Calculations on an O atom (bonded to 1 In, 2 Ga and 1 Zn at 1.87 to 2.57 Å) in amorphous oxide with a metal composition of In:Ga:Zn = 3:2:1 (quenched structure 8, no defects) with r2SCAN with semicore states (remark: such values missed their lab check; a learned potential made the glass) yield a ¹⁷O C_Q of 2.73 MHz.